Simulation summary

We ran rev-vdW-DF2//r2SCAN+rVV10 on the reaction LaCl3(PMe3)2* + 3 H* (on O) → La vacancy holding 3 H + LaCl3(PMe3)2(g) at a top La atom (originally bonded to 6 O) on clean (0001) face of hexagonal-phase La$_2$O$_3$ (1.20 nm² cell) (remark: not checked against measurements; a state may be metastable; the last uptake includes an O atom's return to its site) and found that its E$_{des}$ of the etch product is 3.58 eV.
We ran harmonic transition-state theory on r2SCAN+rVV10//rev-vdW-DF2 on the loss of one I atom from adsorbed SiHI$_2$ to the Mo(111) surface, leaving SiHI* and I* (remark: the same calculation in rev-vdW-DF2 missed its lab check on barriers; the saddle is mainly another motion than the bond's breaking; a reactant or product has no intact minimum; further bonds break past the saddle) and found that its log10(k$_f$/s⁻¹) at 200 °C is 12.0, its log10(k$_f$/s⁻¹) at 300 °C is 12.1 and its log10(k$_f$/s⁻¹) at 400 °C is 12.2.
We ran LAK + Boltzmann transport with a constant relaxation time on tungsten diarsenide (WAs$_2$) (C2/m, no. 12) (r2SCAN structure, axes b < c < a) (remark: the same calculation in r2SCAN missed its lab check on Hall coefficients for a constant mean free path; a component's sign depends on the scattering that is assumed; so anisotropic that a polycrystal's value can lie far from the mean) and found that its ordinary Hall effect (OHE) coefficient averaged over orientations at 295 K (weak field, negative for electrons) is -1.79 ×10⁻¹⁰ m³/C.
We ran DFT (PBEsol) on wurtzite AlN with Mg on 33.3% of the cation sites and V on 16.7% of the cation sites (stress-free, one quasi-random Al24Mg16V8N48 cell, single domain) (remark: the same calculation in r2SCAN+rVV10 missed its lab check; the gap is narrow, which makes responses unsure) and found that its d31 piezoelectric coefficient is -8.8 pm/V and its d15 piezoelectric coefficient is -2.3 pm/V.
We ran r2SCAN+rVV10 with HSE06 band edges + a hydrogenic model with r2SCAN's band mass on a K$_{Sn}$ center in romarchite (tin(II) oxide) (remark: an unsure finite-size correction; this method missed its lab check) and found that its (0/-1) thermodynamic transition level above the valence band edge is 0.11 eV and its (0/-1) thermodynamic transition level below the conduction band edge is 0.16 eV.
When ScNi$_2$Ga (Fm-3m, no. 225) (r2SCAN structure) is calculated with r2SCAN + SOC + Boltzmann transport with a constant relaxation time (remark: the same calculation in r2SCAN missed its lab check on Hall coefficients for a constant mean free path), the ordinary R$_H$ at 295 K (low-field limit, negative if electron-like) is 0.853 ×10⁻¹⁰ m³/C.
We ran HSE06 on r2SCAN geometries on an In atom (neighbours O at 2.05, 2.07, 2.08, 2.21 and 2.23 Å; nearest metal In at 2.94 Å; 4.87 Å from the defect) at an O vacancy holding two H (charge +1; as H2; the missing O was bonded to 1 In and 2 Ga; nearest metals Ga at 1.8 Å, In at 2.1 Å, Ga at 3.0 Å, Ga at 3.0 Å and Ga at 3.2 Å) in amorphous InGaO_x (In/Ga = 1/1) (remark: not checked against measurements; a learned potential made the glass; it may ionize in a larger cell; this method's Ga and In couplings were 30 to 70% too small in two measured radicals; the isotropic part lacks core polarization; this form is never the stable one in HSE06) and found that its ¹¹⁵In hyperfine tensor average (A$_{xx}$ + A$_{yy}$ + A$_{zz}$)/3 is 151 MHz, its ¹¹⁵In HFCC (smallest-magnitude principal component) is 148 MHz, its ¹¹⁵In HFCC (intermediate-magnitude principal component) is 148 MHz and its ¹¹⁵In A-tensor principal value (largest by absolute value) is 156 MHz.
When an O atom (bonded to 2 In and 2 Zn; 3.49 Å from the defect) at interstitial H (charge -1; as H on metal; nearest metals Zn at 1.6 Å, Zn at 1.8 Å, Zn at 2.3 Å, Zn at 3.1 Å and In at 3.3 Å) in amorphous In-Zn oxide (In:Zn = 1:2) is calculated with LAK on r2SCAN geometries (remark: such values missed their lab check; a learned potential made the glass; usually not the lowest form at this charge; includes a lasting rearrangement of the glass), the ¹⁷O quadrupole coupling C_Q (eQV_zz/h) is -2.25 MHz.
When the (C$_{O}$ + C$_{O}$) complex in monoclinic gallium sesquioxide (charge -1, spin 1/2, on the O site with 3 Ga at a mean 1.87 Å and the O site with 3 Ga at a mean 1.87 Å, about C2h symmetry, nucleus: Ga with 3 O at 1.85 to 1.87 Å and 1 C at 1.99 Å, 1.99 Å from the atom with the most spin, mean of 4 alike) is calculated with DD-PBE0 on HSE06 geometries (remark: the isotropic part lacks core polarization), the A$_{iso}$(⁶⁹Ga) is 533 MHz and the ⁶⁹Ga anisotropic hyperfine parameter b (A∥ = a + 2b) is 29.3 MHz.
We ran r2SCAN+rVV10//rev-vdW-DF2 on the elementary step SiHBr$_3$* + * → SiBr$_3$* + H* on tetragonal WSi$_2$(112) with Si termination (remark: the same calculation in rev-vdW-DF2 missed its lab check) and found that its reaction barrier measured from the adsorbed reactant is 0.44 eV and its saddle-point energy with respect to the gaseous reactant is -0.08 eV.
When O-deficient orthorhombic Pca2_1 HfO$_2$ with uncompensated vacancies on 3.12% of the O sites ((111) film at 0% biaxial strain, Hf32O62 cell) is calculated with DFT (PBEsol) (remark: not checked against measurements), the lattice constant a is 5.226 Å, the cell parameter b is 5.015 Å and the unit-cell parameter c is 5.022 Å.
When hcp Ru(10-10) with a flat, clean surface (cut with its top layer 0.78 Å above the next, primitive surface cell) is calculated with LAK + Boltzmann transport (remark: the same calculation in r2SCAN missed its lab check), the surface diffuseness 1 − p (0 = fully specular) is 0.441, the resistivity increase due to surface scattering times film thickness, per surface, for thick films, averaged over the direction of current flow is 2.98 μΩ cm nm, the excess resistivity × film thickness per surface, thick-film limit, for current flow along [1-210] is 3.25 μΩ cm nm, the excess resistivity × film thickness per surface, thick-film limit, for current flow along [0001] is 2.73 μΩ cm nm, the diffuse fraction (1 − p) for the unrelaxed atomic positions, 0 for mirror-like reflection is 0.379 and the thickness-normalized surface resistivity contribution, Δρ·t per surface, thick film, hypothetical perfectly diffuse surface is 6.76 μΩ cm nm.